First-principles data

We ran LDA on r2SCAN+rVV10 geometries on a substrate-free HfO₂ film with a thickness of 8 cation layers, cut parallel to the (011) plane of the polar Pca21 crystal (polar axis c, at +1.5% biaxial strain, bare) (remark: not checked against measurements; it may have no barrier to the lower form; only metastable) and found that its ΔE_vac (P+ surface minus P− surface) is -1.55 eV.
We ran LDA on r2SCAN+rVV10 geometries on a substrate-free Hf₀.₅Zr₀.₅O₂ film with a thickness of 4 cation layers, cut parallel to the (011) plane of the polar Pca21 crystal (polar axis c, Hf and Zr in alternate planes, bare) (remark: not checked against measurements; it may have no barrier to the lower form; only metastable) and found that its ΔE_vac (P+ surface minus P− surface) is -0.45 eV.
When a substrate-free ZrO₂ film with a thickness of 8 cation layers, cut parallel to the (011) plane of the polar Pca21 crystal (polar axis c, with 1 H2O taken up on each face per 38 Å² cell) is calculated with LDA on r2SCAN+rVV10 geometries (remark: not checked against measurements; it may have no barrier to the lower form; sensitive to the arrangement of H; only metastable), the ΔE_vac (P+ surface minus P− surface) is -1.77 eV.